First-principles data

YHfPt2 (P4/mmm, No. 123) by AM05 (remark: doubtful: it includes the strain energy of another functional's geometry) -> energy of formation -1.07 eV per atom